compound, symmetry, system, theory, remark, isotropic ⁶⁹Ga hyperfine coupling a [MHz], axial ⁶⁹Ga hyperfine coupling b (A∥ = a + 2b) [MHz]
wurtzite GaN, P6₃mc, "Ni atom occupying a Ga lattice site, charge -1, spin 1, about C1 symmetry, nucleus: Ga with 4 N at 1.90 to 1.96 Å, 3.21 Å from the atom with the most spin", DFT-HSE06, the isotropic part lacks core polarization, -9.70, 0.65
monoclinic Ga₂O₃, -, "C atom occupying an O lattice site paired with a N atom occupying an O lattice site, charge 0, spin 1/2, on the O site with 3 Ga at a mean 1.87 Å and the O site with 3 Ga at a mean 1.87 Å, about Cs symmetry, nucleus: Ga with 3 O at 1.83 to 1.86 Å and 1 C at 2.05 Å, 2.05 Å from the atom with the most spin, mean of 2 alike", DD-PBE0 on HSE06 geometries, this charge is never the stable one; the isotropic part lacks core polarization, 410, 35.2
ZnGaInO₄, P2/m, "Al atom occupying a Ga lattice site paired with F in an interstitial position, Ga and Zn ordered in rows, charge 0, spin 1/2, about C1 symmetry, nucleus: Ga with 4 O at 1.83 to 1.87 Å, 1.83 Å from the atom with the most spin", PBEsol on HSE06 geometries, the isotropic part lacks core polarization, -68.4, -0.94